Simulation summary

Crystal & Method & Remark & Result \\
\hline
the reaction Ru(CH3C(CH2)CC(CH2)CH3)* → Ru* + CH3C(CH2)CC(CH2)CH3* on Ru(10-11) & RPBE//rev-vdW-DF2 & only an estimate, as no saddle converged & intrinsic activation energy of the surface step, from the adsorbed reactant 0.51 eV \\
loss of one H atom from adsorbed CH3CHCH2 to the Mo(110) surface, leaving CH3CCH2* and H* & optB88-vdW//rev-vdW-DF2 & the same calculation in rev-vdW-DF2 missed its lab check & intrinsic activation energy of the surface step, from the adsorbed reactant 0.47 eV; TS energy vs. gas-phase reactant -1.16 eV \\